Calculated properties

Rh on Ga's site in GaAl3P4 [P-43m] (an ordered alloy) was studied in HSE06 (remark: less sure for a partly filled d or f shell), where its donor level (0/+1) above Ev equals 0.76 eV, its donor level (0/+1) below Ec equals 1.55 eV, its acceptor level (-1/0) above Ev equals 1.18 eV and its acceptor level (-1/0) below Ec equals 1.13 eV.
Within HSE06 on r2SCAN geometries, an Rh atom inserted into amorphous AlN (mean over cells' lowest sites) (remark: not checked against measurements; a learned potential made the glass) is found to have a donor level (0/+1) above Ev of 1.59 eV and an acceptor level (-1/0) above Ev of 1.87 eV.
O in an interstitial position paired with a C self-interstitial (Oᵢ–Cᵢ) in 4H-carborundum (net spin 0 μB at charge +2 and 1 μB at charge +1) was studied in DD-r2SCAN, where its double donor level (+1/+2) above Ev equals 1.21 eV and its double donor level (+1/+2) below Ec equals 2.29 eV.
Within DD-RSH-CAM, substitutional K on the Zr site (K(Zr)) in ordered Hf₀.₅Zr₀.₅O₂ [#2] (an ordered alloy) is found to have a donor level (0/+1) above Ev of 1.70 eV, a donor level (0/+1) below Ec of 4.82 eV, an acceptor level (-1/0) above Ev of 2.13 eV and an acceptor level (-1/0) below Ec of 4.40 eV.
Ag in an interstitial position (Agᵢ) in tetragonal Zn₂SnO₄ (dizinc stannate) [#91] was studied in DD-RSH-CAM (remark: a lower state may be missing; less sure for a partly filled d or f shell; the carriers may be the host's own; a charge may not be stable; the host's gap may be too wide; the guest may have taken a host atom's site; this method missed its lab check), where its transition level (+3/+4) above Ev equals 0.56 eV and its transition level (+3/+4) below Ec equals 4.22 eV.
Within DD-RSH-CAM, substitutional Rh on the In site (Rh(In)) in tetragonal ordered In₀.₅Al₀.₅P [#115] (remark: less sure for a partly filled d or f shell; a charge may not be stable) is found to have a double donor level (+1/+2) above Ev of 0.05 eV and a double donor level (+1/+2) below Ec of 2.33 eV.
Within r2SCAN with HSE06 band edges, substitutional Re on the Hf site (Re(Hf)) in zircon-type hafnium(IV) silicate (remark: spin-orbit coupling matters here, and is left out; less sure for a partly filled d or f shell; the carriers may be the host's own; a charge may not be stable; the host's gap may be too narrow) is found to have a triple acceptor level (-3/-2) above Ev of 6.56 eV and a triple acceptor level (-3/-2) below Ec of 0.69 eV.
Within HSE06, Pd on Al's site in wurtzite AlN [P63mc] (net spin 2 μB at charge -1 and 1 μB at charge -2) is found to have a double acceptor level (-2/-1) above Ev of 3.50 eV and a double acceptor level (-2/-1) below Ec of 2.09 eV.